DFT results

With r2SCAN, we obtain for the Si_Hf-Cu_i associate in monoclinic hafnia (P2_1/c, monoclinic) (charge +2, C1 symmetry, atom: the defect's Si, with 5 O and 1 Cu as neighbours) a single-atom spring constant k_max along the stiffest direction with all other atoms clamped of 35.7 eV/Å², a middle eigenvalue of the on-site force-constant matrix with all other atoms held fixed of 29.5 eV/Å² and an on-site IFC (softest axis, other atoms fixed) of 19.3 eV/Å². Calculations on a P_i center in GaP (gallium phosphide) (charge 0, Cs symmetry, atom: the defect's P, with 1 P and 1 Ga as neighbours) with r2SCAN yield a single-atom spring constant k_max along the stiffest direction with all other atoms clamped of 21.7 eV/Å², a middle eigenvalue of the on-site force-constant matrix with all other atoms held fixed of 10.4 eV/Å² and an on-site IFC (softest axis, other atoms fixed) of 1.84 eV/Å². With r2SCAN, we obtain for the Be_In-Si_In associate in InP (indium phosphide) (charge 0, Cs symmetry, atom: the defect's Be, with 4 P as neighbours) (remark: further local modes may be missing; the cell may be too small) a single-atom spring constant k_max along the stiffest direction with all other atoms clamped of 6.52 eV/Å², a middle eigenvalue of the on-site force-constant matrix with all other atoms held fixed of 5.57 eV/Å² and an on-site IFC (softest axis, other atoms fixed) of 3.56 eV/Å². With r2SCAN, we obtain for the N_O-Va_Y associate in cubic yttria (Ia-3, cubic) (charge 0, C1 symmetry, atom: the defect's N, with 1 O and 2 Y as neighbours) a single-atom spring constant k_max along the stiffest direction with all other atoms clamped of 58.4 eV/Å², a middle eigenvalue of the on-site force-constant matrix with all other atoms held fixed of 2.25 eV/Å² and an on-site IFC (softest axis, other atoms fixed) of 1.59 eV/Å². With r2SCAN, we obtain for the C_Si-Si_C associate in 4H-silicon carbide (P6_3mc, hexagonal) (4H polytype, charge +1, Cs symmetry, atom: the defect's Si, with 1 C and 3 Si as neighbours) a single-atom spring constant k_max along the stiffest direction with all other atoms clamped of 28.9 eV/Å², a middle eigenvalue of the on-site force-constant matrix with all other atoms held fixed of 22.3 eV/Å² and an on-site IFC (softest axis, other atoms fixed) of 14.1 eV/Å². Calculations on the Cl_Se-N_Se associate in 2H-tungsten diselenide (2H polytype, at the measured lattice, charge 0, C3v symmetry, atom: the defect's N, with 3 W as neighbours) with r2SCAN yield a single-atom spring constant k_max along the stiffest direction with all other atoms clamped of 18.9 eV/Å², a middle eigenvalue of the on-site force-constant matrix with all other atoms held fixed of 18.6 eV/Å² and an on-site IFC (softest axis, other atoms fixed) of 15.7 eV/Å². Calculations on the S_As-Zn_Ga associate in GaAs (gallium arsenide) (charge 0, C3v symmetry, atom: the defect's S, with 3 Ga and 1 Zn as neighbours) with r2SCAN yield a single-atom spring constant k_max along the stiffest direction with all other atoms clamped of 7.37 eV/Å², a middle eigenvalue of the on-site force-constant matrix with all other atoms held fixed of 7.36 eV/Å² and an on-site IFC (softest axis, other atoms fixed) of 6.29 eV/Å². With r2SCAN, we obtain for the N_O-N_O associate in cubic scandia (Ia-3, cubic) (charge +2, C2 symmetry, atom: the other of the defect's two N, with 1 N and 3 Sc as neighbours) a single-atom spring constant k_max along the stiffest direction with all other atoms clamped of 56.4 eV/Å², a middle eigenvalue of the on-site force-constant matrix with all other atoms held fixed of 9.90 eV/Å² and an on-site IFC (softest axis, other atoms fixed) of 3.75 eV/Å². With r2SCAN, we obtain for a N_S center in zinc-blende ZnS (F-43m, cubic) (charge -1, Td symmetry, atom: the defect's N, with 4 Zn as neighbours) a single-atom spring constant k_max along the stiffest direction with all other atoms clamped of 15.2 eV/Å², a middle eigenvalue of the on-site force-constant matrix with all other atoms held fixed of 15.2 eV/Å² and an on-site IFC (softest axis, other atoms fixed) of 15.2 eV/Å².